Formula & System & Functional & Remark & E$_{bind}$ (> 0 if bound) relative to interstitial H 5.5 Å into amorphous InGa$_{3}$Zn$_{2}$O$_{8}$, E$_{F}$ at VBM (a-InGa$_{3}$Zn$_{2}$O$_{8}$) [eV] & Binding energy relative to interstitial H 5.5 Å into amorphous InGa$_{3}$Zn$_{2}$O$_{8}$, bound positive, midgap Fermi level of amorphous InGa$_{3}$Zn$_{2}$O$_{8}$ [eV] & Energy to release H to an interstitial site 5.5 Å into amorphous InGa$_{3}$Zn$_{2}$O$_{8}$, Fermi level at the CBM of amorphous InGa$_{3}$Zn$_{2}$O$_{8}$ [eV] \\
\hline
Si_Ga + H near the interface of amorphous Al$_{2}$O$_{3}$ on amorphous InGa$_{3}$Zn$_{2}$O$_{8}$ & 2.0 Å deep in a-InGa$_{3}$Zn$_{2}$O$_{8}$, measured from interface 1 & HSE06 hybrid DFT & one site in one model; the passivant doesn't stay bonded at the defect; its depth differs with its charge; not checked against measurements & -0.25 & -0.25 & -0.25 \\